DFT results

NH2/OH/NH-terminated a-Si2N2O (1.7, 3.4 and 3.4 groups/nm², respectively), etch step (*N)(*O)2Si(NH2) + HF(g) + NH3(g) → (*O)2SiF(NH2) + *NH + NH3(g) (HF breaking the Si-N back bond, with NH3 as the proton's relay), Si site with initial bond lengths Si-O 1.63, 1.64 Å and Si-N 1.71, 1.72 Å, breaking the 1.72 Å bond, 1.18 nm² cell / RPBE//r2SCAN+rVV10 (remark: r2SCAN+rVV10 missed its lab check on barriers; a higher saddle may lie on the way; a proton is already shared or passed in the adsorbed state; its edge-sharing tetrahedra may be unusually reactive; one patch of a glass that a learned potential made; one site of one small amorphous model; other bonds change too; the surface is metastable, as it has a lower form) / E_act (adsorbed reactants → TS) 1.41 eV
amorphous In-Zn oxide (In:Zn = 1:3), H atom (of a hydroxyl; nearest O at 1.006 and 1.62 Å; its O has Zn at 2.00 Å (which has 4 O), Zn at 2.01 Å (4 O), In at 2.24 Å (3 O)) at interstitial H (charge -1; as a hydroxyl; nearest metals Zn at 2.3 Å, Zn at 2.4 Å, Zn at 2.4 Å, In at 2.7 Å and Zn at 2.8 Å) / r²SCAN (remark: such values missed their lab check, which had only other elements; a learned potential made the glass; it may ionize in a larger cell; metals trap two of the electrons, and in HSE06 such forms are almost never as stable as charge +1; includes a lasting rearrangement of the glass) / ²H quadrupolar coupling constant (C_Q) 0.176 MHz / EFG asymmetry parameter η 0.04